Formula & Case & Theory & Remark & Isotropic hyperfine coupling constant A$_{iso}$ of the 69Ga nucleus with the most spin density, charge state 0 [MHz] \\
\hline
Si replacing Ga near the interface of SiO$_{2}$ on the polar GaN surfaces & depth 3.3 Å in GaN, interface 1 = Ga-polar (0001) GaN meeting SiO$_{2}$, 4 N nearest neighbours & HSE06 & one site in one model; this method missed its lab check & 3950.8 \\
V_O–F complex near the Al$_{2}$O$_{3}$/GaN(0001) interface & interface 1 between GaN (Ga face, (0001)) and amorphous Al$_{2}$O$_{3}$, 1.1 Å into the Al$_{2}$O$_{3}$ & HSE06 & one site in one model; this method missed its lab check & 3154.7 \\